Simulation summary

r²SCAN+rVV10 predicts that the (10$\bar{1}$1) face of Ag$_{3}$BiTe$_{3}$ (R$\bar{3}$, rhombohedral) (terminated by Te over Ag) has a mean of the two principal surface stresses (tension positive) of -0.2 N/m.
r²SCAN with HSE06 band edges gives N on F's site in SrCaNF (R3m) (remark: further charges may be stable) a number of unpaired spins in charge state -1 of 1 and a number of unpaired spins in charge state -2 of 0.00.
HSE gives the Ge-O pair (Ge$_\text{La}$–O$_\text{i}$) in hexagonal La$_{2}$O$_{3}$ (remark: the host may rearrange around Ge_La–O_i(-3)) a complex binding energy (positive = bound) for (Ge$_\text{La}$-O$_\text{i}$)′′′ formed from Ge$_\text{La}$′ + O$_\text{i}$′′ of 0.59 eV.
HSE06 on a learned potential's paths gives migration of the Ba vacancy in BaNb$_{2}$O$_{6}$ (Pbam, orthorhombic) (ion charge: 2, path: the easiest) an E$_{m}$ of 2.96 eV.
r²SCAN with HSE06 band edges predicts that P at the S position (PS) in RbBS$_{3}$ (P2$_{1}$/c, monoclinic) (Wyckoff position 4e at (0.43, 0.68, 0.67)) has a ZPL energy for electron capture by the 0 charge state of 2.17 eV, a Franck–Condon shift for electron capture at charge 0 of 1.25 eV, an average phonon energy ⟨ħω⟩ for electron trapping at a defect of charge 0 of 26 meV, a lower limit on the Huang–Rhys factor for electron capture by a center of charge 0 of 49.0, a classical barrier for nonradiative electron capture in the 0 charge state of 0.17 eV and a luminescence band maximum for radiative capture of an electron by the defect with charge 0 of 0.92 eV.
r²SCAN+rVV10 with HSE06 band edges gives Mg at the Al position (MgAl) in GaAlSb$_{2}$ (I$\bar{4}$2d, tetragonal) (at the chemical potential limit most favorable to the defect) a formation energy E$_{f}$ of the defect with charge 0 for a Fermi level at the top of the valence band of 0.86 eV and a formation energy E$_{f}$ of the defect with charge -1 for a Fermi level at the top of the valence band of 0.88 eV.
r²SCAN gives the (0001) surface of RbAu5 (P6/mmm) (ending in half a plane of RbAu2 over 3 Au) an outward displacement of the outermost Rb atoms relative to the slab centre of -0.02 angstrom and an outward displacement of the outermost Au atoms relative to the slab centre of -0.09 angstrom.
r²SCAN predicts that a random alloy of Sr0.2Ca1.8CuO3 (Immm) has a formation energy from the elements of -2.40 eV/atom.
r²SCAN+rVV10 gives a neutral Te vacancy in NbNiTe5 (Cmcm) (site 8f at 0 0.4 0.07, Te-rich) an E$_{f}$ of 1.76 eV.
HSE gives interstitial H in SrAl2Se4 (Cccm) a transition level ε(1+/1−) measured from the VBM of 2.07 eV and a transition level ε(1+/1−) measured down from the CBM of 2.03 eV.
r²SCAN+rVV10 with HSE06 band edges gives a vacant I site (VI) in Tc$_{3}$Se$_{4}$I (P2$_{1}$/c, monoclinic) a ZPL energy for electron capture by the +1 charge state of 0.75 eV, a Franck–Condon shift for electron capture at charge +1 of 0.02 eV, a luminescence band maximum for radiative capture of an electron by the defect with charge +1 of 0.73 eV and a photoluminescence linewidth at room temperature for recombination of a conduction-band electron with the defect in charge state +1 of 0.08 eV.
r²SCAN with HSE06 band edges predicts that F on Te's site in Li8N2Te (I41md) has a ZPL energy for hole capture by the 0 charge state of 1.71 eV, a Franck–Condon relaxation energy on hole trapping by the 0 charge state of 0.54 eV, a mean phonon energy E$_{ph}$ for capture of a hole by the 0 charge state of 54 meV, a lower bound on the electron–phonon coupling strength (Huang–Rhys S) for hole capture at defect charge 0 of 10.0, a crossing-point barrier for nonradiative multiphonon hole capture by the center in charge state 0 of 0.64 eV and a photoluminescence peak energy for radiative recombination of a valence-band hole with the defect in charge state 0 of 1.18 eV.